Simulation summary

Pb$_{2}$In$_{2}$S$_{3}$Po$_{2}$ in P$\bar{3}$m1; rev-vdW-DF2; DOS near E$_{F}$ (about ±0.2 eV): 0.191 states/eV per atom
α-stannous oxide, -2.4% [110] uniaxial strain; rSCAN; DOS near E$_{F}$ (about ±0.2 eV): 0.039 states/eV per atom
Eu$_{2}$PBr in R$\bar{3}$m; BEEF-vdW (remark: doubtful: the average over energy may be far from the value at the Fermi level itself, and can even change the other way); DOS near E$_{F}$ (about ±0.2 eV): 1.705 states/eV per atom
Nb$_{6}$MnMg in Pm$\bar{3}$; DFT-PBEsol (remark: doubtful); DOS near E$_{F}$ (about ±0.2 eV): 0.656 states/eV per atom
ZrRhAl$_{5}$ in P4/mmm; DFT-PBEsol; DOS near E$_{F}$ (about ±0.2 eV): 0.329 states/eV per atom
Al$_{2}$B$_{3}$As$_{3}$Sb$_{2}$ in Imm2, +2% [010] uniaxial strain; DFT (r2SCAN); DOS near E$_{F}$ (about ±0.2 eV): 0.070 states/eV per atom; strain energy per atom: 3.718 meV per atom; uniaxial normal stress (compression negative): 2.895 GPa
Ir$_{5}$Cu in P4/mmm; DFT (LDA); DOS near E$_{F}$ (about ±0.2 eV): 0.957 states/eV per atom
Ti2MoAl3 in Cmmm; DFT (r2SCAN); DOS near E$_{F}$ (about ±0.2 eV): 0.662 states/eV per atom
Ba$_{2}$RuCdO$_{6}$ in Fm$\bar{3}$m; hybrid DFT (HSE06); DOS near E$_{F}$ (about ±0.2 eV): 0.482 states/eV per atom; electron spin polarization in an energy window around E$_{F}$: 100 %; maximum local spin moment: 1.284 μB
LaFeO$_{3}$ (lanthanum orthoferrite) in Imma, under biaxial strain of -1.6% in the (001) plane; DFT (r2SCAN); DOS near E$_{F}$ (about ±0.2 eV): 0.237 states/eV per atom; electron spin polarization in an energy window around E$_{F}$: -18.37 %; maximum local spin moment: 3.959 μB; strain energy per atom: 5.692 meV per atom; mean in-plane normal stress in the tension-positive convention: -4.403 GPa [expt.: unstrained LaFeO3 (orthorhombic perovskite, Pnma): ordered moment 4.4 μB (for Fe, neutron diffraction)]
CaFeIrGe$_{2}$ in I$\bar{4}$m2, under biaxial strain of +0.75% in the (100) plane; DFT-PBEsol; DOS near E$_{F}$ (about ±0.2 eV): 0.725 states/eV per atom; electron spin polarization in an energy window around E$_{F}$: -54.09 %; maximum local spin moment: 0.941 μB; strain energy per atom: 1.236 meV per atom; mean in-plane normal stress in the tension-positive convention: 1.512 GPa
Pd$_{5}$In in C2/m; optB86b-vdW; DOS near E$_{F}$ (about ±0.2 eV): 0.889 states/eV per atom